{"formula": "amorphous SiCN:H dielectric whose H atomic fraction is 39% (represented by Si36N22C28H54)", "case": "reaction Si-C + H2S → Si-SH + H-C of one molecule with one Si-C bond, at one 1.89 Å bond picked for a low transition state and for a low product, with the attacked Si bonded to 1 H, 1 N and 2 C, and the leaving C to 1 H and 3 Si at angles of 90°, 110° and 146° to the bond", "xc": "PBE0-D3(BJ) on r²SCAN+rVV10 geometries", "remark": "the glass is a bond-switching model", "theoretical gamma-point energy gap of the simulation cell before exposure to the molecule [eV]": 5.49, "theoretical reactant-state energy gap of the cell at the Gamma point (molecule alongside) [eV]": 5.52, "theoretical Γ-point band gap of the cell at the transition state [eV]": 4.07, "theoretical HOMO–LUMO gap of the product cell at Γ [eV]": 5.45}
{"formula": "methylated silica glass (SiCOH) with three Si atoms for every two methyl groups (simulation cell Si27C18O45H54)", "case": "reaction Si-CH3 + HBr → Si-Br + CH4 of one molecule with one Si-CH3 bond, attack at the Si of one SiO3C1 unit, 1.83 Å bond taken as typical, leaving C attached to 3 H and 1 Si at 109°, 110° and 113° to this bond", "xc": "PBE0-D3(BJ) on r²SCAN+rVV10 geometries", "remark": "the glass is a bond-switching model", "theoretical gamma-point energy gap of the simulation cell before exposure to the molecule [eV]": 7.88, "theoretical reactant-state energy gap of the cell at the Gamma point (molecule alongside) [eV]": 7.68, "theoretical Γ-point band gap of the cell at the transition state [eV]": 6.10, "theoretical HOMO–LUMO gap of the product cell at Γ [eV]": 7.87}
{"formula": "SiOCN (amorphous, 11 at% H, model formula Si40O40N18C10H14)", "case": "reaction Si-O + HF → Si-F + H-O of one molecule with one Si-O bond, attack at the Si of one SiO3N1 unit, 1.62 Å bond taken as typical, leaving O shared by 2 Si with a bridging angle of 120°", "xc": "PBE0-D3(BJ) on r²SCAN+rVV10 geometries", "remark": "the glass is a bond-switching model; the attacked bond doesn't fully break", "theoretical HOMO–LUMO gap of the product cell at Γ [eV]": 6.67}
{"formula": "Si32P4O74 supercell representing PSG with Si/P = 8", "case": "reaction P-O + NH3 → P-NH2 + H-O of one molecule with one P-O bond, one typical scissile bond of 1.56 Å, first coordination shell of the attacked P: 4 O, of the leaving O: 1 P and 1 Si subtending 143°", "xc": "PBE0-D3(BJ) on r²SCAN+rVV10 geometries", "remark": "the glass is a bond-switching model", "theoretical gamma-point energy gap of the simulation cell before exposure to the molecule [eV]": 7.85, "theoretical reactant-state energy gap of the cell at the Gamma point (molecule alongside) [eV]": 7.72, "theoretical HOMO–LUMO gap of the product cell at Γ [eV]": 7.49}